Calculated properties

oxygen vacancy in amorphous indium–gallium–zinc oxide (In:Ga:Zn atomic ratio 10:1:1), mean over samples, Fermi level at the conduction band minimum, against ½O2 by HSE06 (relaxed in HSE06) (remark: a learned potential made the glass; not checked against measurements) → min. E_f over sites (charge state +2) 1.21 eV, min. E_f over sites (charge state 0) 2.21 eV
hydrogen interstitial (H_i) in amorphous In-Zn oxide with In:Zn = 1:1, realization no. 2 of the 162-atom cell, electron chemical potential at the CBM, atomic reference ½H2 by DD-PBE0 (remark: a learned potential made the glass; not checked against measurements) → min. E_f over sites (charge state +1) -1.07 eV, formation energy of the charge -1 defect at its most stable site, with only hydrides counted in the -1 state 0.59 eV